Mn2ZnAl (space group P4/mmm), (110) surface plane, 5.7 Å film; GGA-PBEsol; total magnetic moment per atom 1.44 μB/atom
TiNbO4 (space group I-4m2); GGA-PBEsol; total magnetic moment per atom 0.09 μB/atom
TmZn (space group Pm-3m), (110) surface, 4.9 Å film; WC; total magnetic moment per atom 0.59 μB/atom
CoCu (space group P-6m2), (11-20) surface plane, 8.6 Å film; PW91; total magnetic moment per atom 0.76 μB/atom
CoFe (space group R-3m), (11-20) surface plane, 7.4 Å film; GGA-PBEsol; total magnetic moment per atom 2.13 μB/atom
L12 PtNi3 (space group Pm-3m), (111) surface plane, 6.3 Å film; r²SCAN; total magnetic moment per atom 0.81 μB/atom
TaMn2Al (space group Fm-3m), (110) surface plane, 8.4 Å film; LDA; total magnetic moment per atom 0.68 μB/atom
ZrCrN2 (space group P-6m2); HSE; total magnetic moment per atom 0.51 μB/atom
FeCoNi (space group I4mm), (100) surface, 3.7 Å film; revPBE; total magnetic moment per atom 1.77 μB/atom
cobalt (Co) (space group Fm-3m); GGA-PBE; total magnetic moment per atom 1.64 μB/atom; vs experimental value: saturation moment per atom = 1.7 μB (fcc, approximate value)
Fe2GaN (space group P21); GGA-PBEsol; total magnetic moment per atom 0.47 μB/atom
AlB2-type chromium diboride, (11-20) surface plane, 7.4 Å film; LDA; total magnetic moment per atom 0.15 μB/atom
CdCl2-type cobalt(II) chloride (space group R-3m), freestanding sheet, 4 layers; LDA; total magnetic moment per atom 1.00 μB/atom
Co3Pd2 (space group C2/m), (001) surface plane, 4.1 Å film; GGA-PBEsol; total magnetic moment per atom 1.31 μB/atom
YMn6Ge6 (space group P6/mmm); TPSS; total magnetic moment per atom 0.89 μB/atom
Fe2CoMn (space group P4/mmm), (110) surface plane, 3.9 Å film; GGA-PBEsol; total magnetic moment per atom 2.54 μB/atom